Computed values

At the r²SCAN+rVV10 level, AuSbTe (space group C2/c) (at 600 K) shows a median speed of the phonons responsible for heat conduction along the easiest heat-flow direction of 1.1 km s⁻¹ and a median lifetime of the phonons responsible for heat conduction along the easiest heat-flow direction of 12 ps.

At the r²SCAN+U level, VMnMg6O8 (space group #123) shows a one-dimensional r.m.s. amplitude of vibration of magnesium atoms at 0 K of 0.048 Å, a one-dimensional r.m.s. amplitude of vibration of manganese atoms at 0 K of 0.040 Å, a one-dimensional r.m.s. amplitude of vibration of vanadium atoms at 0 K of 0.037 Å and a one-dimensional r.m.s. amplitude of vibration of oxygen atoms at 0 K of 0.052 Å.